Computed values

crystal & symmetry & case & theory & remark & result \\
\hline
CoSi$_2$(111) without adsorbates, its outer trilayer consisting of one Co plane between two Si planes & - & surface Si atom (bonded to 3 Co and 2 Si, and to C of the adsorbate; 0.1 Å above the adsorbate-free surface's top heavy atom; one of 2 alike) beside intact adsorbed CpH, adsorbed at an areal density of 0.91/nm² & r2SCAN+rVV10 & - & shortest bond length Si-Co 2.27 Å; longest bond length Si-Co 2.38 Å; shortest bond length Si-Si 2.52 Å; longest bond length Si-Si 2.59 Å; bond length Si-C (to the adsorbate) 1.94 Å \\
isolated silver adatom on a two-layer pseudomorphic silver film on the (110) surface of tungsten & - & - & r2SCAN+rVV10 & not checked against measurements; a lower route may have been missed; probably depends on the cell's size; the added element's arrangement is assumed & hopping diffusion barrier in the easiest direction 0.251 eV \\
bare Ru(0001) surface & - & reaction HfCl4 → HfCl3* + Cl* at a full inhibitor layer of bis(dimethylamino)dimethylsilane (bound by SiMe2(NMe2)2 → SiC6H17N2* + ½ H2; 1.9 per nm²), lateral cell area 1.57 nm², under 10 Pa of gas & transition-state theory on rev-vdW-DF2//r2SCAN+rVV10 & not checked against measurements; an unconfirmed saddle; the inhibitors move aside, over an unknown barrier; with estimated vibrations & Arrhenius activation energy of the reaction from the adsorbed state (250 °C) 0.37 eV; log10 of the rate constant of the reaction from the adsorbed state in s⁻¹ (250 °C) 9.6; log10 of the reverse rate constant in s⁻¹ (250 °C) 4.9; log10 of the forward rate per site in s⁻¹, ignoring the reverse reaction (250 °C) 1.6 \\
Mg2Ni3Si & R-3m & (10-11) top surface, current in that plane and perpendicular to [01-1-1], single crystal with fully diffuse surfaces & r2SCAN + a Boltzmann size-effect model & not checked against measurements; its bulk resistivity comes from a calculation that missed its lab check & square-wire resistivity at 295 K (5 nm wide) 64.1 μΩ cm; square-wire resistivity at 295 K (10 nm wide) 42.1 μΩ cm; square-wire resistivity at 295 K (20 nm wide) 30.4 μΩ cm \\
Al(C2H5)(dmap) adsorbed on Al-terminated θ-CuAl2(001) & - & dmap: 1-dimethylamino-2-propoxide & rev-vdW-DF2 & this method missed its lab check & formation energy (against Al(s), CH4(g), H2O(g), NH3(g) and H2(g)) 2.99 eV \\
3-hexyne adsorbed on bare TiN(100) & - & associative (non-dissociative) adsorption at 0.86 nm⁻² & r2SCAN+rVV10 & a bond of the surface opens & shortest bond from adsorbate C to surface Ti 2.05 Å; largest change in C-C bond length on adsorption 0.102 Å \\
gaseous GaCl2(OSiMe3) & - & name: dichloro(trimethylsiloxo)gallium & B2GP-PLYP-D3(BJ)//ωB97X-D3(BJ) & not checked against measurements & vertical ionization energy 10.32 eV; adiabatic ionization energy 9.28 eV; vertical electron affinity 0.18 eV; adiabatic electron affinity 1.62 eV; anion vertical detachment energy 3.15 eV \\
wurtzite GaN & - & Be incorporated on the Ga sublattice, charge -1, atom: Ga with 4 N at 1.93 to 1.98 Å, 3.1 Å from the defect & HSE06 ΔSCF on r2SCAN geometries & such values missed their lab check, which had only other elements & core-level Ga 2p binding-energy shift (relative to the perfect crystal) -0.47 eV \\